DFT results

| compound | space group | method | remark | ΔH_mix relative to Ir₂S₃ (Pbcn) and Ir₂Te₃ (Pbcn) [meV/atom] |
|---|---|---|---|---|
| Ir₈Te₉S₃ | P1 | DFT-LDA | doubtful: it includes the strain energy of another functional's geometry | 112.4 |